Computed values

DFT-r2SCAN predicts that Cu3Te2 (space group P4mm) has a calculated band gap of 0.00 eV.

DFT-r2SCAN gives TbRu3B2 (space group P6/mmm) a quadrupole coupling size (B) of 0.159 MHz and a highest NQR line (B) of 0.080 MHz.

DFT-r2SCAN predicts that SrMg5Ge3 (space group Cmcm) has a mean Bader basin volume (Sr) of 22.6 Å³, a mean Bader basin volume (Mg) of 7.3 Å³ and a mean Bader basin volume (Ge) of 49.3 Å³.

DFT-HSE06 predicts that BiRuO4 (space group C2/c) has a calculated band gap of 1.20 eV.

r2SCAN+rVV10 gives Hg2AuInS4 (space group I-42m) a states at the Fermi level of 0.006 per eV per atom.

DFT-r2SCAN gives Cs3PbHg2F9 (space group P-3m1) a formation energy of -2.37 eV/atom.

r2SCAN+rVV10 predicts that AuBi2 (space group P-3m1) has an electrons per atom (filled shells, Au 5d) of 9.6, a band centre from the Fermi level (filled shells, Au 5d) of -5.04 eV, an electrons per atom (filled shells, Bi 6s) of 1.9, a band centre from the Fermi level (filled shells, Bi 6s) of -10.92 eV, an electrons per atom (filled shells, Bi 6p) of 3.2 and a band centre from the Fermi level (filled shells, Bi 6p) of -2.86 eV.

DFT-HSE06 gives Ag2CuHgCl6 (space group P1) a calculated least direct gap of 2.16 eV and a calculated band gap with spin-orbit coupling of 2.02 eV.

DFT-r2SCAN predicts that ScNbRh6 (space group Fm-3m) has a volume of 14.6 Å³/atom.

r2SCAN+rVV10 predicts that Sn3AsTeSe (space group P21/m) has a mean Bader basin volume (Sn) of 23.9 Å³, a mean Bader basin volume (As) of 27.9 Å³, a mean Bader basin volume (Te) of 36.4 Å³ and a mean Bader basin volume (Se) of 30.2 Å³.

r2SCAN+rVV10 predicts that LaYCl6 (space group R-3) has a mean Bader basin volume (La) of 20.9 Å³, a mean Bader basin volume (Y) of 13.9 Å³ and a mean Bader basin volume (Cl) of 33.1 Å³.

DFT-r2SCAN predicts that Y2Ir2Ge (space group C2/c) has a nearest neighbours (Ir–Ge) of 2.55 Å and a nearest neighbours (Y–Ir) of 2.90 Å.